Calculated properties

We ran HSE06 with spin-orbit coupling on galena (PbS) (space group Fm-3m) and found that its minimum direct gap minus fundamental gap from HSE06 with spin-orbit coupling is 0.00 eV and its HSE06 band gap reduction due to spin-orbit coupling is 0.51 eV. We ran HSE06 with spin-orbit coupling on orthorhombic SiTe (space group Pnma) and found that its minimum direct gap minus fundamental gap from HSE06 with spin-orbit coupling is 0.03 eV and its HSE06 band gap reduction due to spin-orbit coupling is 0.03 eV. When monoclinic Ag2GeHgSeTe3 (space group Cm) is calculated with HSE06 with spin-orbit coupling, the minimum direct gap minus fundamental gap from HSE06 with spin-orbit coupling is 0.00 eV and the HSE06 band gap reduction due to spin-orbit coupling is 0.18 eV. When KNa2Sb (space group Fm-3m) is calculated with HSE06 with spin-orbit coupling, the minimum direct gap minus fundamental gap from HSE06 with spin-orbit coupling is 0.00 eV and the HSE06 band gap reduction due to spin-orbit coupling is 0.19 eV. When rhombohedral BiCuP2Te6 (space group R-3) is calculated with HSE06 with spin-orbit coupling, the minimum direct gap minus fundamental gap from HSE06 with spin-orbit coupling is 0.07 eV and the HSE06 band gap reduction due to spin-orbit coupling is 0.24 eV. We ran HSE06 with spin-orbit coupling on rhombohedral AgBiP2Se6 (space group R-3) and found that its minimum direct gap minus fundamental gap from HSE06 with spin-orbit coupling is 0.00 eV and its HSE06 band gap reduction due to spin-orbit coupling is 0.45 eV. We ran HSE06 with spin-orbit coupling on tetragonal CdTe2Zn (space group I-42d) and found that its minimum direct gap minus fundamental gap from HSE06 with spin-orbit coupling is 0.00 eV and its HSE06 band gap reduction due to spin-orbit coupling is 0.30 eV. When hexagonal Br2HLa (space group P6_3/mmc) is calculated with HSE06 with spin-orbit coupling, the minimum direct gap minus fundamental gap from HSE06 with spin-orbit coupling is 0.00 eV and the HSE06 band gap reduction due to spin-orbit coupling is 0.02 eV. When tetragonal AgGaMg2Te4 (space group I-42m) is calculated with HSE06 with spin-orbit coupling, the minimum direct gap minus fundamental gap from HSE06 with spin-orbit coupling is 0.00 eV and the HSE06 band gap reduction due to spin-orbit coupling is 0.24 eV. We ran HSE06 with spin-orbit coupling on CrN2 (space group P63/mmc) and found that its minimum direct gap minus fundamental gap from HSE06 with spin-orbit coupling is 0.00 eV and its HSE06 band gap reduction due to spin-orbit coupling is 0.06 eV. We ran HSE06 with spin-orbit coupling on trigonal HgP2 (space group P-3m1) and found that its minimum direct gap minus fundamental gap from HSE06 with spin-orbit coupling is 0.44 eV and its HSE06 band gap reduction due to spin-orbit coupling is 0.10 eV. When orthorhombic Bi2MoO6 (space group Cmce) is calculated with HSE06 with spin-orbit coupling, the minimum direct gap minus fundamental gap from HSE06 with spin-orbit coupling is 0.22 eV and the HSE06 band gap reduction due to spin-orbit coupling is -0.04 eV. We ran HSE06 with spin-orbit coupling on monoclinic Ag2CdS3SeSi (space group Pc) and found that its minimum direct gap minus fundamental gap from HSE06 with spin-orbit coupling is 0.00 eV and its HSE06 band gap reduction due to spin-orbit coupling is 0.02 eV. When Li3VO4 (space group Pmn21) is calculated with HSE06 with spin-orbit coupling, the minimum direct gap minus fundamental gap from HSE06 with spin-orbit coupling is 0.06 eV and the HSE06 band gap reduction due to spin-orbit coupling is 0.00 eV. We ran HSE06 with spin-orbit coupling on monoclinic HfO4Sn (space group P2/c) and found that its minimum direct gap minus fundamental gap from HSE06 with spin-orbit coupling is 0.05 eV and its HSE06 band gap reduction due to spin-orbit coupling is 0.00 eV. We ran HSE06 with spin-orbit coupling on monoclinic SSn2Te (space group P2_1/m) and found that its minimum direct gap minus fundamental gap from HSE06 with spin-orbit coupling is 0.14 eV and its HSE06 band gap reduction due to spin-orbit coupling is 0.04 eV.